Calculations on TiV2NbO8 [Pmmm] with SevenNet-l3i5 (machine-learned potential) yield a lowest optical-branch frequency at the BZ center (negative for an imaginary mode) of -142.0 1/cm.